DFT results

Ti3SnO8 in C222 | GW (G0W0@HSE06) | calculated band gap: 4.48 eV